Simulation summary

crystal  space group  case  method  remark  result
Ge  Fd-3m  Fe on Ge's site at the 90° Shockley partial, Burgers vector 1/6⟨112⟩, line along ⟨110⟩, glide plane (111), core structure: glide set, with the double-period reconstruction, one defect per 16.1 Å of line  r2SCAN meta-GGA  not checked against measurements  0/-1 charge-state transition energy in the bulk crystal, away from the dislocation, referenced to the bulk valence band edge 0.04 eV
initially bare Ru(0001), then modified (added S: 1.3 per nm²)  -  recoil ejection of S from the surface, kick along the outward normal to the S atom, which has 3 S-Ru bonds to the surface and is outermost, 0.76 nm² cell at 0 K  RPBE on r2SCAN geometries  the same calculation in r2SCAN missed its lab check on differences between elements' cohesive energies  E_removal (neutral S to infinite separation, unrelaxed) 5.46 eV
alpha-Al₂O₃  R3̄c, No. 167  C at the O position, net magnetization 1 μB (q = +3), 0 μB (q = +2)  DD-r2SCAN + one-dimensional multiphonon theory with HSE06 coupling  it has rearranged away from the named sites; the repulsion is overstated; such values missed their lab check badly, and real capture can be far faster  direct non-radiative multiphonon capture cross-section for holes at 300 K, defect initially in charge state +2 5e-24 cm²
bare InP(110)  -  etch step *PH2 + *PH → *P + PH3(g) (PH3 forming from PH2 and a neighbouring PH; once the site has reacted with 3 HCl), 1.47 nm² cell  ωB97M-V//r2SCAN+rVV10  not checked against measurements; a better way to the gas may need less; a higher saddle may lie on the way; the initial surface may have a lower form; the reference surface relaxed to a lower form; the saddle covers only a later part of the step  max_(i<j) (Ej − Ei) along the reaction path, including desorption 1.52 eV
cubic Y₂O₃  -  defect pair of N at the O position and Ge at the Y position, charge +1, C1 symmetry, local vibrational mode: the highest of 4  RPBE at r2SCAN's lattice  its lab check passed, but had no case like this  harm. freq. 646 cm⁻¹
the aqueous cleavage of the Si-N bond of Si(OSiH3)(NH2)2-NHSiH3 (a cluster model of silicon oxynitride) by HO2⁻ (keeping its O-O bond)  -  3 further explicit waters, etchant at 1 mol/L, associative path  ωB97M-V/SMD//B3LYP-D4  this method missed its lab check  complexation free energy at 25 °C (reactant complex minus separated reactants) 13.3 kJ mol⁻¹; G_rel of the 1st TS (forming Si–O bond, 25 °C, zero at separated reactants) 36.2 kJ mol⁻¹; relative Gibbs energy of intermediate 1 (adduct, 25 °C, separated reactants = 0) 8.2 kJ mol⁻¹; ΔG(IM2) relative to isolated reactants (adduct, T = 25 °C) 43.2 kJ mol⁻¹; ΔG(separated reactants → Si-N cleavage TS3) at 25 °C 45.1 kJ mol⁻¹; Gibbs free energy of the product complex relative to the separated reactants at 25 °C -7.4 kJ mol⁻¹
ordered Mg₀.₅Zn₀.₅Se  P4̄m2, No. 115  Sn at the Mg position, ordered phase of the alloy  HSE06 hybrid DFT  -  ZPL energy for hole capture by the +1 charge state 1.51 eV; relaxation energy for hole capture in charge state +1 0.60 eV; mean phonon energy ħω for hole capture at q = +1 22 meV; lower limit of the Huang-Rhys parameter for hole capture at q = +1 26.9; classical activation energy for non-radiative capture of a hole by the defect with charge +1 0.34 eV; emission maximum assuming radiative hole capture by a center of charge +1 0.90 eV
Mg_6 on fully CH₃-terminated Si(111) (one CH₃ on each top Si atom)  -  unreacted with the surface  r2SCAN+rVV10  this method missed its lab check; a larger cell may hold a lower, longer shape; the heaped form may be barely stable, or a saddle  heaped or upright form energy, taken relative to the flat-lying form -0.32 eV
a shorted capacitor of polar (Pca21) ZrO2 (001) between Mo(110) electrodes  -  8 cation planes thick, bcc Mo strained to fit the film, abrupt single-domain model, polarization counted from cubic fluorite, with 1/2 O removed and 1/2 F added for each outermost cation at its top interface  PBEsol with a finer k-mesh on r2SCAN+rVV10 geometries  not checked against measurements  excess energy of the P↑ state over the P↓ state -0.14 J m-2
amorphous In-Zn oxide (In:Zn = 1:5)  -  O atom (bonded to 1 In and 3 Zn; 2.99 Å from the defect) at an O vacancy holding two H (charge +2; as one H on metal and a hydroxyl; the missing O was bonded to 2 In and 2 Zn; nearest metals Zn at 1.8 Å, In at 2.4 Å, In at 2.4 Å, Zn at 2.8 Å and Zn at 3.6 Å)  LAK on r2SCAN geometries  such values missed their lab check; a learned potential made the glass  ¹⁷O quadrupolar coupling constant C_Q 1.94 MHz
dried amorphous SiO₂ surface with strained, exposed Si and a free OH density of 1.4 nm⁻²  -  adsorbed product of the step O-H* + AlMe3 → O-AlMe2* + CH4, areal coverage of 0.69 per square nanometer  r2SCAN on r2SCAN+rVV10 geometries  one small patch, and a learned potential made the glass; the surface is metastable, as it has a lower form; the product may have lower forms  vacuum level (VL) shift due to the adsorbate, referenced to the adsorbate-free surface 0.16 eV
interstitial O in amorphous In-Ga-Zn oxide (In:Ga:Zn = 2:1:2)  -  at a site where it rests at charge 0 as a peroxide ion, with O bonded to Zn at 1.95 Å, In at 2.14 Å, and O bonded to In at 2.17 Å, In at 2.34 Å  HSE06 (relaxed in HSE06)  a learned potential made the glass; not checked against measurements, and a related check on crystals missed; the RPA puts such levels lower in energy; one site in one model  (0/2−) defect level below the bottom of the conduction band 0.65 eV
5-atom Pt nanocluster on a bare rutile TiO₂(110) support  -  lowest-energy structure found, unreacted with the surface  GGA-PBEsol  the same calculation in r2SCAN+rVV10 missed its lab check; the program warned about an electronic state; depends on the slab's thickness  Eb/n relative to isolated gas-phase atoms (positive = bound) 4.52 eV
solid Re(C10H15)(CO)3 (C10H15 has SMILES CC1=C(C)CC(C)=C(C)[CH-]1)  -  hypothetical molecular crystal built by substitution into the Mn analogue's structure, P21/c, 4 f.u. per primitive cell  PBE0-D4//rev-vdW-DF2  the same calculation in rev-vdW-DF2 missed its lab check on differences between like compounds; melting and decomposition are ignored; this method overstates metal-organics' vapor pressures, on average over tenfold  vapour pressure at 25 °C expressed as log₁₀(p/Pa) 1.3; vapour pressure at 75 °C expressed as log₁₀(p/Pa) 3.3; vapour pressure at 125 °C expressed as log₁₀(p/Pa) 4.9; temperature giving 1 Torr saturation vapor pressure over the solid 317 K
bare (100)-oriented MgO surface  -  ordered monolayer of the carboxylic acid C13H26O2 (R-COOH → RCOO* + H*, R = dodecyl, H* on a surface anion), 3.25 × 10¹⁴ molecules/cm², 2 per cell  rev-vdW-DF2  this kind of calculation missed its lab check; such tilts were far too large  average chain tilt angle with respect to the surface normal 55.5 degrees
HfSiO4  I41/amd  Mg on Si's site  r2SCAN meta-GGA  this charge state isn't settled  Mg–O nearest-neighbour bond length for charge -1 1.82 angstrom; off-centre displacement of the Mg atom at charge -1 0.15 angstrom; Mg–O nearest-neighbour bond length for charge -2 1.84 angstrom; off-centre displacement of the Mg atom at charge -2 0.00 angstrom